DFT results

transition-state theory on HSE06-D3(BJ)//r²SCAN+rVV10 predicts that the reaction Ru(chd)(CO)2* + H2 → RuH(CO)2(chd·H)* (and then RuC8H10O2 leaves to the gas) on methylated amorphous SiO2 (a model of SiOCH), with 2.8 Si-CH3 and 1.4 OH per nm², carrying the product of Ru(chd)(CO)3 → Ru(chd)(CO)2* + CO (supercell area 1.45 nm², p<sub>gas</sub> = 10 Pa) (remark: not checked against measurements; an upper limit; one patch of a glass that a learned potential made; the slab may have a lower form) has a log10(net TOF / s⁻¹) at 150 °C, without competing reactions of -0.6, a log10(net TOF / s⁻¹) at 250 °C, without competing reactions of 0.0, a log10(net TOF / s⁻¹) at 350 °C, without competing reactions of 0.4 and a log10(net TOF / s⁻¹) at 450 °C, without competing reactions of 0.7.